With DFT (r2SCAN), we obtain for SrAuGa₂Sn (100) (space group #44) (slab thickness = 8.7 Å) a specific surface energy of 0.74 J m⁻².